Calculations on an In dopant on a Sn site neighboring a N dopant on an O site in rutile tin dioxide with HSE (remark: In_Sn–N_O(+4) may not be converged; shallow levels aren't counted) yield an upper limit of the stable charge-state range of 4 e.

With r2SCAN with HSE06 band edges, we obtain for interstitial O in CaGeO3 (I41/a) a (+2/+1) CTL above the VBM of 0.08 eV, a (+2/+1) CTL below the CBM of 4.50 eV, a (+1/0) CTL above the VBM of 1.29 eV, a (+1/0) CTL below the CBM of 3.29 eV, a (0/-2) CTL above the VBM of 3.07 eV and a (0/-2) CTL below the CBM of 1.50 eV.

With r2SCAN+rVV10 with HSE06 band edges, we obtain for Rb on the Ag site in rubidium silver niobium sulfide Rb2AgNbS4 (Fddd, no. 70) an unpaired electron number in the q = +1 state of 1 and an unpaired electron number in the q = 0 state of 0.00.

With r²SCAN, we obtain for the (100) facet of lanthanum indium germanide La2InGe2 (P4/mbm, no. 127) (half a layer of In termination above Ge) a directionally averaged tensile surface stress of 0.4 N/m.

With DD-RSH-CAM, we obtain for a Sn vacancy in Ba13Sn8Si6As22 (I-42m, no. 121) a (+2/+1) CTL above the VBM of 0.28 eV, a (+2/+1) CTL below the CBM of 0.89 eV, a (+1/0) CTL above the VBM of 0.30 eV, a (+1/0) CTL below the CBM of 0.87 eV, a (0/-2) CTL above the VBM of 0.76 eV and a (0/-2) CTL below the CBM of 0.42 eV.

Calculations on a random alloy of Al0.108Ga0.892P (F-43m) with r²SCAN yield a mixing energy of 1.1 meV/atom, a regular-solution coefficient of the mixing energy of 0.023 eV per shared site, a ρ_calc of 3.93 g cm⁻³ and an excess volume relative to Vegard's law of 0.0 %.

With HSE, we obtain for a Ba2Ta6O15(TeO3)2(111) slab (C2/m, no. 12) (O termination above O, Te, O, Ba and O, from the bulk band edges) an IP of 8.19 eV.

With HSE, we obtain for a Li dopant on a Ca site in langasite-type Ca3Al3NbSi2O14 a (0/-1) CTL above the VBM of 1.05 eV and a (0/-1) CTL below the CBM of 4.55 eV.

Calculations on a Pb dopant on a Tl site in thallium formate (TlHCO2) (Pnna, no. 52) with r2SCAN with HSE06 band edges yield an unpaired electron number in the q = +1 state of 0.00, an unpaired electron number in the q = 0 state of 1 and an unpaired electron number in the q = -1 state of 0.00.

Calculations on a Heusler ScPd2Sn(110) slab (ScPd2Sn termination above ScPd2Sn) with r²SCAN yield an electron work function of 4.00 eV.

Calculations on the Ni–Zr antisite pair in intermetallic ZrNi2 (Fd-3m, no. 227) (charge: 0) with r²SCAN yield a formation energy of a pair of neighbouring anti-site defects of -0.23 eV.

With r²SCAN, we obtain for the La–Zn antisite pair in intermetallic LaZn13 (Fm-3c, no. 226) (charge: 0) (remark: ends as another defect, in which an exchanged atom lies far from the site that it was given) a formation energy of a pair of neighbouring anti-site defects of 2.58 eV.

With r2SCAN with HSE06 band edges, we obtain for a Mg dopant on a Cu site in ordered CuGaTe0.5S1.5 (C2, no. 5) (in the growth limit that most favours this defect) (remark: further charges may be stable) a charge-state +1 formation energy (EF at the VB maximum) of -0.23 eV and a charge-state -1 formation energy (EF at the VB maximum) of 3.14 eV.

Calculations on the (10-11) facet of palladium telluride Pd2Te3 (P-3m1, no. 164) (half a layer of Pd termination above Te, Te, Pd and Te) with r2SCAN+rVV10 yield a surface energy γ of 0.78 J m-2.

With r2SCAN+rVV10, we obtain for the potassium plutonium bromide KPuBr4 (C2/m, no. 12) a net moment μ_net of the free-standing layer of 5 μB per formula unit, a geometric thickness of one layer (without vdW radii) of 3.14 Å, a center-to-center distance between adjacent layers in the bulk of 5.75 Å and a d_min (interlayer, atom to atom) of 3.70 Å.

With r2SCAN with HSE06 band edges, we obtain for a C dopant on a P site in CdSiAsP (I212121, no. 24) a (0/-1) CTL above the VBM of 0.03 eV and a (0/-1) CTL below the CBM of 1.82 eV.

Calculations on the copper nickel fluoride CuNiF5 (P-1, no. 2) with r²SCAN yield a ΔHf of -1.86 eV atom⁻¹.

Calculations on an O interstitial in lithium palladium oxide Li2PdO2 (Immm, no. 71) with r2SCAN with HSE06 band edges (remark: further charges may be stable) yield an unpaired electron number in the q = 0 state of 0.00 and an unpaired electron number in the q = -1 state of 1.

Calculations on a Sr dopant on a Hf site in ferroelectric orthorhombic hafnium oxide with r²SCAN (remark: the host may rearrange around Sr_Hf(+2); the host may rearrange around Sr_Hf(+1)) yield a (+2/+1) CTL above the VBM of -0.04 eV.

Calculations on an ordered Cd0.25Zn0.75Se(001) slab (Amm2, no. 38) (half a layer of Zn termination above 2 Se, from the bulk band edges) with r2SCAN+rVV10 yield an IP of 5.51 eV.

Calculations on a Ni dopant on a Sn site in copper magnesium tin telluride Cu2MgSnTe4 (I-42m, no. 121) (in the growth limit that most favours this defect) with r2SCAN+rVV10 with HSE06 band edges yield a charge-state +2 formation energy (EF at the VB maximum) of 1.88 eV, a charge-state +1 formation energy (EF at the VB maximum) of 1.68 eV, a charge-state 0 formation energy (EF at the VB maximum) of 1.29 eV, a charge-state -1 formation energy (EF at the VB maximum) of 1.64 eV, a charge-state -2 formation energy (EF at the VB maximum) of 2.59 eV and a charge-state -3 formation energy (EF at the VB maximum) of 4.25 eV.

Calculations on Bi migration by the vacancy mechanism in BiSb3Te6 (R-3m) (charge: 3, path: the easiest) with HSE06 on a learned potential's paths yield a diffusion barrier along a path using only the mobile ion's own lattice sites of 1.63 eV.

With r²SCAN, we obtain for P on Ge's site next to interstitial O in zinc-blende SiGe (F-43m) (an ordered alloy) an association energy ((P_Ge-O_i)^{+1} from P_Ge^{+1} + O_i^{0}, > 0 is attractive) of 0.31 eV.

Calculations on an Al dopant on a Zr site neighboring a Sr dopant on a Zr site in baddeleyite (zirconia) with r²SCAN yield a ΔE relative to the closest pair (lowest found, q = -3, d = 4.56 Å) of 0.49 eV.